Simulation summary

| Formula | Symmetry | Case | Functional | Remark | Energy of substitution [eV] |
|---|---|---|---|---|---|
| ordered K0.5Na0.5TlBr2 | P2/m | In atom occupying a Tl lattice site (site 1 of 2), 1 in 8 | HSE06 | doubtful: it includes the strain energy of another functional's geometry | 0.5 |
| magnesium orthosilicate | Cmc2_1 | Se atom occupying a Mg lattice site (6-fold site), 1 in 20 | r2SCAN+D3(BJ) | - | 8.8 |
| Ru2O5 | C2/c | Cl atom occupying an O lattice site (site 3 of 3), 1 in 20 | MACE-MPA-0 (machine-learned potential) | - | 1.4 |
| tricalcium silicate | P6_3mc | Ge atom occupying a Si lattice site, 1 in 4 | MACE-MPA-0+D3(BJ) (machine-learned potential) | - | 3.5 |